DFT results

mBJ predicts that ordered AlAs0.5Sb0.5 [No. 160] (+0.75% (0001) biaxial strain) has a theoretical bandgap energy of 0.99 eV.
r2SCAN predicts that ferroelectric LiTaO3 has a formation energy of -2.95 eV atom⁻¹. Measurements on LiTaO3 (R3c) find a formation enthalpy of -1419.2 kJ/mol (hexagonal, 298 K).
PBE gives ordered In0.25Al0.75N [No. 156] (at 6 gigapascals) a harmonic mean of the directional hole effective masses of 0.754 m_e.
PET-OMat-S (machine-learned potential) gives a sheet of ZrSnTe4 a mean in-plane stiffness (2D Young's modulus) of 27.63 N/m.
MACE-MPA-0 (machine-learned potential) predicts that ErZn5 [No. 191] has a formation energy of -0.27 eV atom⁻¹.
PET-OMAD-S (machine-learned potential) predicts that Mo5As4 [No. 87] has a formation energy of -0.29 eV atom⁻¹.
PBEsol predicts that BiSbS3 [No. 5] has a harmonic mean of the directional hole effective masses of 0.621 m_e.
PBE gives LuAgTa4O12 [No. 2] (remark: doubtful: it includes the strain energy of another functional's geometry) a formation energy of -2.74 eV atom⁻¹.
PBEsol gives ordered Hf0.25Ti0.75Si2 [No. 21] (+2% (001) biaxial strain) a theoretical bandgap energy of 0.00 eV.
optB88-vdW predicts that ordered Ba0.5Sr0.5ZrO3 [No. 123] (sheared by +1.8% between the [100] and [001] axes) has a harmonic mean of the directional hole effective masses of 1.219 m_e.
r2SCAN predicts that perovskite-type GdRh3B (-3.6% axial strain along [001] at fixed cross-section) has a density of electronic states g(E) within roughly 0.2 eV on either side of the Fermi level of 0.505 states/eV per atom, a spin polarization near the Fermi level of 9.84 % and a highest spin moment of any atom of 6.826 μ_B.
PBEsol predicts that SnSiO4 [C2221] (+2% biaxial strain in the (001) plane, other dimensions held) has a strain energy per atom of 0.362 meV per atom and a mean in-plane normal stress in the tension-positive convention of 0.436 GPa.
MACE-MPA-0 (machine-learned potential) predicts that Ag2AuSn [No. 6] has a lowest Γ-point phonon frequency excluding acoustic modes (imaginary reported as negative) of 37.23 cm-1.
r2SCAN gives Al7P3As2Sb2 [No. 160] (-3% (0001) biaxial strain) a cell parameter a of 3.927 Å, a lattice constant c of 70.78 Å, a density of 3.558 g cm⁻³, a nearest-neighbor distance averaged over all atoms of 2.412 Å, a shortest P–X distance (X in the first shell) of 2.361 Å and a distance from P to its farthest first-shell neighbor of 2.392 Å.
PBE gives YAl2InN4 [No. 25] a density of 5.782 g cm⁻³, a nearest-neighbor distance averaged over all atoms of 2.121 Å, a cell parameter a of 3.097 Å, a b of 4.609 Å, a lattice constant c of 6.312 Å and a mean distance between the aluminum site and the 6 closest atoms of 2.150 Å.
r2SCAN gives CsCl-type MnHg [No. 221] a density of electronic states g(E) within roughly 0.4 eV on either side of the Fermi level of 0.460 states/eV per atom and a highest spin moment of any atom of 4.153 μ_B. In the lab, it shows an ordered moment of 3.7 μB (powder, for Mn, neutron diffraction).